Simulation summary

Calculations on a Zn atom (with a share of the trapped electrons; neighbours O at 2.00, 2.01 and 2.28 Å; nearest metal Zn at 2.59 Å; 1.69 Å from the defect) at an O vacancy (charge 0; the missing O was bonded to 1 In and 3 Zn; nearest metals Zn at 1.7 Å, Zn at 1.9 Å, In at 2.2 Å, Zn at 2.4 Å and Zn at 3.1 Å) in non-crystalline In-Zn oxide of metal composition In:Zn = 1:3 with HSE06 on r2SCAN geometries (remark: such values missed their lab check; a learned potential made the glass; it may ionize in a larger cell) yield a quadrupole coupling C_Q of ⁶⁷Zn of 20.9 MHz and a field-gradient asymmetry η of 0.49.
With r2SCAN-D4//ωB97X-D3(BJ), we obtain for the gas-phase dissociative ionization e⁻ + Si(OEt) → Si⁺ + OEt + 2 e⁻ (remark: not checked against measurements; a structure keeps a stray imaginary mode) a thermochemical threshold energy at 0 K of 12.65 eV.